At the DFT-r2SCAN level, N on O's site next to N on O's site in monoclinic HfO2 [P21/c] (charge +2, at a 3-fold site of O, C1 symmetry, atom: the other of the defect's two N, with 1 N and 2 Hf as neighbours) (remark: the ground state's spin is unsure) shows an Einstein wavenumber ν̃_E in the stiffest direction with the remaining atoms held fixed of 1038 cm⁻¹, a ν̃_E (intermediate-stiffness axis, all other atoms fixed) of 510 cm⁻¹ and a lowest principal Einstein frequency of the atom with the rest of the lattice held fixed of 333 cm⁻¹. According to PBEsol at r²SCAN's lattice, a magnesium substitutional (MgSi) in silicon (charge -1, C3v but nearly Td symmetry, atom: the defect's Mg, with 4 Si as neighbours) has an Einstein wavenumber ν̃_E in the stiffest direction with the remaining atoms held fixed (supercell of 64 sites, one k-point) of 293 cm⁻¹. At the PBEsol at r²SCAN's lattice level, aluminum substituting for silicon (AlSi) in α-quartz silica (charge -1, C2 symmetry, atom: the defect's Al, with 4 O as neighbours) shows an Einstein wavenumber ν̃_E in the stiffest direction with the remaining atoms held fixed of 565 cm⁻¹. At the RPBE at r²SCAN's lattice level, the silicon–oxygen complex (Si_{C}–O_{i}) in 4H-silicon carbide (4H polytype, charge -2, Cs symmetry, atom: the defect's O, with 3 Si as neighbours) shows an Einstein wavenumber ν̃_E in the stiffest direction with the remaining atoms held fixed of 656 cm⁻¹. At the PBEsol at r²SCAN's lattice level, a native silicon interstitial (Si_{i}) in beta-silicon nitride [P63/m, hexagonal] (charge -2, Cs symmetry, atom: the defect's Si, with 2 N and 4 Si as neighbours) shows an Einstein wavenumber ν̃_E in the stiffest direction with the remaining atoms held fixed of 403 cm⁻¹. According to DFT-r2SCAN, C on Al's site next to Zr on Al's site in alpha-Al2O3 [R-3c] (charge +2, C3 symmetry, atom: the defect's C, with 3 O as neighbours) has an Einstein wavenumber ν̃_E in the stiffest direction with the remaining atoms held fixed of 1236 cm⁻¹, a ν̃_E (intermediate-stiffness axis, all other atoms fixed) of 1233 cm⁻¹ and a lowest principal Einstein frequency of the atom with the rest of the lattice held fixed of 736 cm⁻¹.